First-principles data

compound & symmetry & case & theory & formation energy E_f of the most favorable Cu–In swap defect [eV] \\
\hline
CuInZrSe2S & Cmcm & elements: Cu and In & r²SCAN+rVV10 & 2.49 \\